Within PET-OMat-S (machine-learned potential), Hf2ZrTa3Fe6 (#65) (remark: without LO-TO splitting) is found to have a maximum zone-center phonon frequency (no LO-TO splitting) of 224 cm⁻¹.

HgZnSe2 (#160) was studied in r2SCAN meta-GGA (remark: without LO-TO splitting), where its maximum zone-center phonon frequency (no LO-TO splitting) equals 208 cm⁻¹.

LaCuSe2 (#166) was studied in r2SCAN meta-GGA (remark: without LO-TO splitting), where its maximum zone-center phonon frequency (no LO-TO splitting) equals 318 cm⁻¹.

Within SevenNet-l3i5 (machine-learned potential), ZrNbMoN3 (#164) (remark: without LO-TO splitting) is found to have a maximum zone-center phonon frequency (no LO-TO splitting) of 748 cm⁻¹.